- doubly H-occupied O vacancy in amorphous gallium zinc oxide (Ga/Zn = 1/1), over 8 sampled electron-trap-capable sites, E<sub>C</sub> − E<sub>F</sub> = 0 eV: r²SCAN (remark: a learned potential made the glass; not checked against measurements) share of sites whose stable charge is +2 62 %, share of sites whose stable charge is 0 38 %
- an O vacancy holding two H in amorphous In-Ga-Zn oxide (In:Ga:Zn = 2:3:1), 8 sampled sites that can trap electrons, Fermi level at the conduction band minimum: DD-PBE0 (remark: a learned potential made the glass; not checked against measurements) share of sites whose stable charge is +2 62 %, share of sites whose stable charge is 0 38 %
- an O vacancy holding two H in amorphous In-Ga-Zn oxide (In:Ga:Zn = 2:1:1), 8 sampled sites that can trap electrons, Fermi level at the conduction band minimum: HISS (remark: a learned potential made the glass; not checked against measurements) share of sites whose stable charge is +2 100 %
- oxygen vacancy (V_O) in amorphous indium zinc oxide with In:Zn = 1:1, over 26 sampled electron-trap-capable sites, E<sub>C</sub> − E<sub>F</sub> = 0 eV: DD-PBE0 (remark: a learned potential made the glass; not checked against measurements) share of sites whose stable charge is +2 54 %, share of sites whose stable charge is 0 46 %
- O vacancy holding two H in amorphous In-Ga-Zn oxide (In:Ga:Zn = 2:1:2), over 7 sampled electron-trap-capable sites, E<sub>C</sub> − E<sub>F</sub> = 0 eV: DD-PBE0 (remark: a learned potential made the glass; not checked against measurements) share of sites whose stable charge is +2 100 %
- doubly H-occupied O vacancy in amorphous indium zinc oxide (In/Zn = 1/5), over 6 sampled electron-trap-capable sites, E<sub>C</sub> − E<sub>F</sub> = 0 eV: HISS (remark: a learned potential made the glass; not checked against measurements) share of sites whose stable charge is +2 83 %, share of sites whose stable charge is 0 17 %
- oxygen vacancy (V_O) in amorphous indium gallium oxide with In:Ga = 3:1, over 28 sampled electron-trap-capable sites, E<sub>C</sub> − E<sub>F</sub> = 0 eV: r²SCAN (remark: a learned potential made the glass; not checked against measurements) share of sites whose stable charge is +2 100 %
- oxygen vacancy (V_O) in amorphous indium gallium oxide with In:Ga = 1:1, over 32 sampled electron-trap-capable sites, E<sub>C</sub> − E<sub>F</sub> = 0 eV: HSE (remark: a learned potential made the glass; not checked against measurements) share of sites whose stable charge is +2 78 %, share of sites whose stable charge is 0 22 %